Simulation summary

DFT-PBEsol predicts that Zn2SnPbW2O12 (space group P-3) has a density of 8.099 g/cc, a mean NN distance of 1.962 Å, a lattice parameter along the a axis of 5.125 Å, a c-axis lattice parameter of 9.159 Å and a ⟨dNN⟩ (Pb site, 6-fold coordination) of 2.196 Å.